First-principles data

Within GGA-PBEsol, a neutral titanium vacancy in indium titanate (Cmcm) (32-atom supercell, referenced to the pure elements) is found to have a ΔEf of 12.20 eV.

A neutral nitrogen vacancy (site 3 of 5) in Ga₄Al₂N₅P (Cm) (36-atom supercell, referenced to the pure elements) was studied in HSE06 (remark: doubtful: it includes the strain energy of another functional's geometry), where its ΔEf equals 4.16 eV.

A neutral iridium antisite on the gallium site (site 1 of 2) in FeIr₄ZnGa₂ (P4/mmm) (32-atom supercell, referenced to the pure elements) was studied in optPBE-vdW (remark: doubtful: it includes the strain energy of another functional's geometry), where its ΔEf equals 1.94 eV.

A neutral nitrogen vacancy (next to 6 V) in Zr₄V₂C₃N₃ (P3m1) (36-atom supercell, referenced to the pure elements) was studied in LAK (remark: doubtful: it includes the strain energy of another functional's geometry), where its ΔEf equals 1.37 eV.